Compound & Space group & Case & Functional & Remark & Result \\
\hline
MnFe3Pt2Ni2 & Pmmm & - & PET-OMat-S (machine-learned potential) & - & frequency of the lowest Γ-point optical mode (negative values denote imaginary frequencies) 90.26 cm⁻¹ \\
MnFePd3Ni3 & P-4m2 & - & PBE & - & lattice parameter a 3.732 angstrom; c-axis length 7.546 angstrom; volumetric mass density 9.578 g/cm³; average nearest-neighbor distance 2.624 angstrom; shortest bond length from Ni to its first coordination sphere 2.615 angstrom; d_max from Ni to its first coordination shell 2.678 angstrom \\
diamond (carbon) & - & (111)-plane biaxial strain: +1.5% & PET-OMat-S+D3(BJ) (machine-learned potential) & - & strain energy 9.340 meV/atom; average in-plane stress (σxx + σyy)/2 (tensile > 0) 17.22 GPa \\
TiMoN2 & P63/mmc & - & PET-OMAD-S (machine-learned potential) & without LO-TO splitting & highest optical phonon frequency at Γ 589 cm⁻¹ \\
CoNiGe2 & P21 & - & PBE & - & electronic DOS in a window of about ±0.2 eV centered on the Fermi energy 0.506 states/eV per atom \\
Ga3AlO6 & Cm & - & PET-OMAD-S (machine-learned potential) & - & atomic volume 10.3 Å³/atom \\
SiH & P-3m1 & -3% biaxial strain in the (0001) plane, other dimensions held & rev-vdW-DF2 & without LO-TO splitting & highest optical phonon frequency at Γ 2139 cm⁻¹ \\
half-Heusler TiPtGe & F-43m & +0.8% biaxial strain in the (001) plane & WC & - & reciprocal of the direction-averaged inverse hole effective mass 0.640 m_e \\